Computed values

crystal  theory  theoretical difference between the minimum direct gap and the fundamental gap with the TASK functional [eV]
chalcopyrite BeSiAs$_2$  TASK  0.03